| crystal | system | theory | remark | calculated doped-minus-undoped band gap difference using the host-like band edges [eV] |
|---|---|---|---|---|
| hexagonal ZnO (P63mc) in which I substitutes for 1.39% of the O (dopant concentration 5.9×10²⁰ cm⁻³) | neutral dopants in a periodic supercell, undoped r2SCAN lattice parameters, without SOC | r2SCAN meta-GGA | the same calculation in HSE06 missed its lab check | 0.011 |
| ZnO (P63mc) with V on 2.78% of the Zn sites (1.2×10²¹ cm⁻³) | periodic array of neutral dopants, at the undoped r2SCAN lattice, no spin-orbit coupling | TASK on r²SCAN geometries | the same calculation in HSE06 missed its lab check | 0.005 |
| InGaZnO₄ (R3m) with [Lu_Ga] = 7.7×10²⁰ cm⁻³ (6.25% of all Ga sites) | host crystal with unmixed Ga and Zn layers at its undoped r2SCAN lattice constants, regularly spaced neutral dopants, without spin-orbit effects | LAK on r²SCAN geometries | the same calculation in HSE06 missed its lab check | 0.060 |
| Zn2SnO4 (P4122) with Hf on 12.5% of the Sn sites (1.5×10²¹ cm⁻³) | periodic array of neutral dopants, at the undoped r2SCAN lattice, no spin-orbit coupling | TASK on r²SCAN geometries | the same calculation in HSE06 missed its lab check | 0.171 |
| Cl-doped Zn₂SnO₄ (P₄₁₂₂), 3.12% Cl_O, 1.5×10²¹ cm⁻³ | periodic dopant array (neutral), site among 3 Zn and 1 Sn, lattice not relaxed for doping (undoped r2SCAN), site symmetry 1, without SOC | TASK on r²SCAN geometries | the same calculation in HSE06 missed its lab check | -0.007 |
| AlP (space group F-43m) doped with 7.6×10²⁰ cm⁻³ Te occupying 3.12% of the P sublattice | neutral dopants in a periodic supercell, undoped r2SCAN lattice parameters, without SOC | TASK on r²SCAN geometries | the same calculation in HSE06 missed its lab check | -0.053 |
| hexagonal InN (P63mc) in which Ge substitutes for 2.78% of the In (dopant concentration 8.9×10²⁰ cm⁻³) | neutral dopants in a periodic supercell, undoped r2SCAN lattice parameters, without SOC | LAK on r²SCAN geometries | the same calculation in HSE06 missed its lab check | -0.054 |
| zirconium-doped 2H-MoS₂ (P63/mmc) at a doping concentration of 2.3×10²¹ cm⁻³ (12.5% of Mo sites) | periodically doped bulk layered solid, neutral dopants, cell held at the pristine r2SCAN+rVV10 size and shape, no spin-orbit interaction | r²SCAN on r²SCAN+rVV10 geometries | the same calculation in HSE06 missed its lab check | -0.206 |
| MgZnO₂ (space group 26, Pmc2₁) with an Nb concentration of 6.6×10²⁰ cm⁻³ on Mg sites (3.12% of them) | neutral dopants arranged periodically in an ordered alloy, fixed undoped r2SCAN cell, without spin-orbit interaction | TASK on r²SCAN geometries | the same calculation in HSE06 missed its lab check | -0.076 |
| Si₃Ge in the P-4m2 structure with 6.25% substitution of Ge by Tl (7.5×10²⁰ cm⁻³) | neutral dopants arranged periodically in an ordered alloy, fixed undoped r2SCAN cell, without spin-orbit interaction | TASK on r²SCAN geometries | the same calculation in HSE06 missed its lab check | -0.172 |
| 2H-WS₂ (P63/mmc) substitutionally doped with chlorine to 3.7×10²⁰ cm⁻³ (1% of the sulfur sites) | bulk layered crystal, periodic neutral dopants, undoped r2SCAN+rVV10 lattice, site symmetry m, no SOC | r²SCAN on r²SCAN+rVV10 geometries | not checked against measurements; another form is close in energy, and other methods may prefer it; other states lie between the host-like edges | -0.023 |
| InGaZnO₄ (R3m) with [W_In] = 4.9×10²⁰ cm⁻³ (4% of all In sites) | Ga and Zn on distinct layers, neutral supercell dopants, host r2SCAN lattice constants, 3m site symmetry, SOC neglected | LAK on r²SCAN geometries | the same calculation in HSE06 missed its lab check; dopant states pin the Fermi level, so the carrier count is an estimate | 0.003 |
| GaSb (F-43m) with Ca on 3.12% of the Ga sites (5.5×10²⁰ cm⁻³) | periodic array of neutral dopants, at the undoped r2SCAN+rVV10 lattice, site symmetry 3m, no spin-orbit coupling | r2SCAN meta-GGA | the same calculation in HSE06 missed its lab check; another form is close in energy, and other methods may prefer it | -0.020 |
| AlAs (space group F-43m) doped with 3.4×10²⁰ cm⁻³ Te occupying 1.56% of the As sublattice | neutral dopants in a periodic supercell, undoped r2SCAN lattice parameters, without SOC | LAK on r²SCAN geometries | the same calculation in HSE06 missed its lab check | -0.006 |
| Si₃Ge in the P-4m2 structure with 1.56% substitution of Ge by C (1.9×10²⁰ cm⁻³) | neutral dopants arranged periodically in an ordered alloy, fixed undoped r2SCAN cell, without spin-orbit interaction | TASK on r²SCAN geometries | the same calculation in HSE06 missed its lab check | 0.006 |
| ZnTe (space group F-43m) doped with I to 1.1×10²¹ cm⁻³ (6.25% substitution of Te) | periodic dopant array, charge state q = 0, cell fixed to the undoped r2SCAN+rVV10 lattice, no SOC | TASK on r²SCAN geometries | the same calculation in HSE06 missed its lab check | 0.003 |
| GaAlAs2 (P-4m2) with Cd on 12.5% of the Ga sites (1.4×10²¹ cm⁻³) | ordered alloy, periodic array of neutral dopants, at the undoped r2SCAN lattice, no spin-orbit coupling | TASK on r²SCAN geometries | the same calculation in HSE06 missed its lab check | 0.018 |
| 2H-MoTe2 (P63/mmc) with O on 1% of the Te sites (2.6×10²⁰ cm⁻³) | bulk layered crystal, periodic array of neutral dopants, at the undoped r2SCAN+rVV10 lattice, no spin-orbit coupling | r²SCAN on r²SCAN+rVV10 geometries | the same calculation in HSE06 missed its lab check | -0.013 |
| MgZnO2 (Pmc21) with In on 3.12% of the Zn sites (6.6×10²⁰ cm⁻³) | ordered alloy, periodic array of neutral dopants, at the undoped r2SCAN lattice, no spin-orbit coupling | r2SCAN meta-GGA | the same calculation in HSE06 missed its lab check | -0.124 |
| BAs (space group F-43m) doped with Ge to 1.1×10²¹ cm⁻³ (3.12% substitution of As) | neutral dopants in a periodic supercell, undoped r2SCAN lattice parameters, without SOC | LAK on r²SCAN geometries | the same calculation in HSE06 missed its lab check | -0.071 |
| GaSb (F-43m) with Zn on 3.12% of the Ga sites (5.5×10²⁰ cm⁻³) | periodic array of neutral dopants, at the undoped r2SCAN+rVV10 lattice, no spin-orbit coupling | r2SCAN meta-GGA | the same calculation in HSE06 missed its lab check | 0.002 |